the study of doping limits (r2SCAN, against HSE06's band edges) gives orthorhombic BaGe4Rh2S6 (Pbca) a p-type Fermi-level pinning energy above the valence-band maximum of -0.14 eV. the study of doping limits (r2SCAN, against HSE06's band edges) gives monoclinic AgCuP2S2 (P2_1/m) a p-type Fermi-level pinning energy above the valence-band maximum of -0.88 eV, an n-type doping limit below the conduction band minimum of -0.05 eV and a doping limit (lesser of n-type and p-type) of -0.88 eV. the study of doping limits (r2SCAN+rVV10, against HSE06's band edges) predicts that orthorhombic strontium yttrium copper telluride SrYCuTe3 (Pnma) has a p-type Fermi-level pinning energy above the valence-band maximum of -0.18 eV and an n-type doping limit below the conduction band minimum of 0.408 eV. the study of doping limits (r2SCAN+rVV10, against HSE06's band edges) gives orthorhombic ordered TlSe0.5S0.5 (Fmmm) a p-type Fermi-level pinning energy above the valence-band maximum of -0.52 eV. the study of doping limits (r2SCAN, against HSE06's band edges) predicts that Sb6O8Te (R-3) has a p-type Fermi-level pinning energy above the valence-band maximum of 1.00 eV. the study of doping limits (r2SCAN, against HSE06's band edges) predicts that HfNF (R-3m) has a p-type Fermi-level pinning energy above the valence-band maximum of 3.23 eV. the study of doping limits (r2SCAN+rVV10, against HSE06's band edges) predicts that rhombohedral ClGe (R-3m) has a p-type Fermi-level pinning energy above the valence-band maximum of -0.16 eV. the study of doping limits (r2SCAN, against HSE06's band edges) predicts that Cu2BeSiTe4 (I-4) has a p-type Fermi-level pinning energy above the valence-band maximum of -0.16 eV and an n-type doping limit below the conduction band minimum of 0.796 eV. the study of doping limits (r2SCAN+rVV10, against HSE06's band edges) gives RbSb2Se4 (P-1) a p-type Fermi-level pinning energy above the valence-band maximum of -0.24 eV. the study of doping limits (r2SCAN, against HSE06's band edges) predicts that Ga4GeSb2Te (I-4) has a p-type Fermi-level pinning energy above the valence-band maximum of -0.02 eV, an n-type doping limit below the conduction band minimum of 0.50 eV and a doping limit (lesser of n-type and p-type) of -0.02 eV. the study of doping limits (r2SCAN+rVV10, against HSE06's band edges) gives tetragonal Ag2SiTe4Zn (I-42m) a p-type Fermi-level pinning energy above the valence-band maximum of -0.12 eV and an n-type doping limit below the conduction band minimum of 0.71 eV. the study of doping limits (r2SCAN, against HSE06's band edges) gives monoclinic Bi2O7Te2 (C2/m) a p-type Fermi-level pinning energy above the valence-band maximum of 1.54 eV.